First-principles data

| crystal | system | method | remark | zinc-67 hyperfine interaction along the principal axis of weakest coupling [MHz] | middle ⁶⁷Zn A-tensor principal value (ordered by magnitude) [MHz] | ⁶⁷Zn principal hyperfine coupling constant (largest in magnitude) [MHz] |
|---|---|---|---|---|---|---|
| wurtzite zinc oxide | Ir-for-Zn substitution, charge +1, spin 1, about Cs symmetry, nucleus: Zn with 4 O at 1.95 to 1.96 Å, 3.4 Å from the atom with the most spin, mean of 2 alike | DFT-HSE06 | the isotropic part lacks core polarization | 3.81 | 4.56 | 5.92 |